First-principles data

Q: What does transition-state theory on r2SCAN+rVV10 give for the reaction [C4H7O2]* + Ru(EtCp)2 → EtCp* + [C4H7O2]Ru(EtCp) (Ru(EtCp)2 = bis(ethylcyclopentadienyl)ruthenium) at a full inhibitor layer of butanoic acid (bound by nPrCOOH + OH* → C4H7O2* + H2O; 3.4 per nm²) on amorphous SiO2 with 4.1 OH per 100 Å² of surface (in-plane cell area 1.45 nm², pressure of the gas 10 Pa) (remark: not checked against measurements; a higher saddle may lie on the way; from a constrained structure, not a true saddle; one patch of a glass that a learned potential made; the slab has a lower form; with estimated vibrations)?
A: The log10(ν / s⁻¹) of the reaction out of the adsorbed state at 250 °C is 11.1 and the log10(k/s⁻¹) from the adsorbed state at 250 °C is -28.4.

Q: What does transition-state theory on r2SCAN+rVV10 give for the reaction [C6H13S]* + HfCp(NMe2)3 → NMe2* + [C6H13S]Hf(C5H5)(NMe2)2 (HfCp(NMe2)3 = (cyclopentadienyl)tris(dimethylamido)hafnium) at a full inhibitor layer of hexanethiol (bound by HexSH → C6H13S* + ½ H2; 6.1 per nm²), less one molecule per cell, on clean Cu(111) (in-plane cell area 1.48 nm², pressure of the gas 10 Pa) (remark: not checked against measurements; a lower path may exist; a surface atom is drawn up, over an unknown barrier; an inhibitor lifts off the surface, over an unknown barrier; from a constrained structure, not a true saddle; with estimated vibrations)?
A: The log10(ν / s⁻¹) of the reaction out of the adsorbed state at 250 °C is 12.7 and the log10(k/s⁻¹) from the adsorbed state at 250 °C is -42.1.

Task: estimate the transition-state theory on r2SCAN+rVV10 result for the reaction RuO4 → RuO4* (in which the surface's Si-N bond parts) at a full inhibitor layer of butyltrihydroxysilane (bound by Si(nBu)(OH)3 + NH2* → SiC4H11O3* + NH3; 3.4 per nm²) on amorphous Si3N4 surface with 4.3 NH2 nm⁻² and 4.3 NH nm⁻² (in-plane cell area 1.16 nm², pressure of the gas 10 Pa) (remark: not checked against measurements; a structure isn't fully relaxed; from a constrained structure, not a true saddle; its edge-sharing tetrahedra may be unusually reactive; its electronic state is in doubt; one patch of a glass that a learned potential made; the slab has a lower form; with estimated vibrations).
Answer: log10(ν / s⁻¹) of the reaction out of the adsorbed state at 250 °C 12.8 and log10(k/s⁻¹) from the adsorbed state at 250 °C -15.9

Q: What does transition-state theory on r2SCAN+rVV10 give for the reaction Mo(CO)6 → Mo(CO)5* + CO* at a full inhibitor layer of butanal (bound by butanal → C4H7O* + ½ H2; 5.9 per nm²) on clean Mo(110) (in-plane cell area 1.54 nm², pressure of the gas 10 Pa) (remark: not checked against measurements; from a constrained structure, not a true saddle; with estimated vibrations)?
A: The log10(ν / s⁻¹) of the reaction out of the adsorbed state at 250 °C is 9.0 and the log10(k/s⁻¹) from the adsorbed state at 250 °C is -36.3.